formula	symmetry	theory	anisotropic Eliashberg T_c [K]	measured
PdAlO2	R-3m	anisotropic Eliashberg theory in PBEsol	0.0	-
IrAl3	Pm-3n	anisotropic Eliashberg theory in PBEsol	0.0	-
Ti4CN3	Pm-3m	anisotropic Eliashberg theory in PBEsol	4.2	-
Li2IrIn	F-43m	anisotropic Eliashberg theory in PBEsol	0.0	-
La4Th	R-3m	anisotropic Eliashberg theory in PBEsol	6.7	-
LaThSb2	R-3m	anisotropic Eliashberg theory in PBEsol	0.0	-
TbSc4S5	I4/m	anisotropic Eliashberg theory in PBEsol	7.0	-
Na2Au	I4/mcm	anisotropic Eliashberg theory in PBEsol	0.0	-
A15 niobium-tin	-	anisotropic Eliashberg theory in PBEsol	32.1	superconducting temperature = 18 K (A-15, resistance)
Ti2NH2	P-3m1	anisotropic Eliashberg theory in PBEsol	0.9	-
MoTc2Al	Fm-3m	anisotropic Eliashberg theory in PBEsol	2.3	-
SrCaPd2H4	P4/mmm	anisotropic Eliashberg theory in PBEsol	0.5	-
o-MAX TiMo2AlC2	-	anisotropic Eliashberg theory in PBEsol	1.5	-
MoB	I41/amd	anisotropic Eliashberg theory in PBEsol	0.5	-
CaLaSi4	P6/mmm	anisotropic Eliashberg theory in PBEsol	3.5	-
LiBe2P2	P-3m1	anisotropic Eliashberg theory in PBEsol	4.5	-